Computed values

We ran PBEsol on HfZrNbN3 [I4mm] (+1.6% biaxial strain in the (001) plane, other dimensions held) and found that its theoretical band-gap energy is 0.00 eV.
When intermetallic FePtPdNi [Pmmm] (+1% uniaxial deformation along [010]) is calculated with LDA, the theoretical band-gap energy is 0.00 eV.
We ran PBE0 on Al3B4N7 [Cm] (at p = 2 GPa) and found that its theoretical band-gap energy is 4.73 eV.
When a sheet of SnSb2Te4 (+6% uniaxial strain in its plane, at right angles to a shortest lattice vector) is calculated with GLLB-SC, the theoretical band-gap energy is 0.37 eV.